Simulation summary

AlTiO₃ [R3̄, No. 148]; DFT-HSE06 (remark: doubtful: the cells may be in different spin or electronic states, so their differences needn't come from the stated change); largest on-site spin moment 0.859 μB
Sr₂SiGeO₆ [P2₁, No. 4]; DFT-r2SCAN; hole effective mass (harmonic mean over directions) 4.490 m₀; VRH shear modulus G 33.28 GPa; Hill Young's modulus E_H 84.59 GPa; ν_H 0.271; longitudinal sound velocity v_l (polycrystalline) 5.010 km s⁻¹